When GeBiAsTe4 (I-4m2) is calculated with PET-OMAD-S (machine-learned potential), the formation energy per atom is 0.03 eV atom⁻¹.
When ordered Sn0.75Si0.25O2 (P2/m) is calculated with LAK (remark: doubtful: it includes the strain energy of another functional's geometry), the formation energy per atom is -2.10 eV atom⁻¹.
When Cd2AsF (P-6m2) is calculated with AM05, the formation energy per atom is -0.77 eV atom⁻¹.
We ran PET-MAD-S 1.6 (machine-learned potential) on NaSbSe2 (P2/c) and found that its formation energy per atom is -0.76 eV atom⁻¹.